{"formula": "F6Mn2Na", "sg": "P4_2/mnm, no. 136", "xc": "PBE", "site magnetic moment (max.) [Bohr magnetons]": 3.74, "saturation magnetisation μ_0M_s [T]": 0.89, "Fermi-level spin polarization magnitude [%]": 100, "magnetic energy difference ΔE = E_other − EFM (lowest-energy other order) [meV per magnetic atom]": 3}